Calculated properties

According to r2SCAN, Nd<sub>2</sub>Pd<sub>2</sub>Pb in No. 127 has a ΔH<sub>f</sub> of -0.87 eV per atom. According to r2SCAN, Sc<sub>3</sub>Hf<sub>2</sub>N<sub>5</sub> in No. 12 has a ΔH<sub>f</sub> of -2.15 eV per atom. At the HSE06 level, Mg2GeO4 in P4122 shows a ΔH<sub>f</sub> of -2.40 eV per atom. According to SCAN, Sr<sub>3</sub>YAlNb<sub>4</sub>SiO<sub>14</sub> in No. 4 has a ΔH<sub>f</sub> of -3.11 eV per atom. According to r2SCAN, ReAlGe in No. 129 has a ΔH<sub>f</sub> of -0.23 eV per atom. At the r2SCAN level, Ni<sub>5</sub>Ir<sub>10</sub>Au<sub>3</sub> in No. 164 shows a ΔH<sub>f</sub> of 0.06 eV per atom. At the r²SCAN+rVV10 level, NaLiTe in No. 62 shows a ΔH<sub>f</sub> of -1.17 eV per atom. According to r²SCAN+U, CuGeO<sub>3</sub> in No. 12 has a ΔH<sub>f</sub> of -1.44 eV per atom.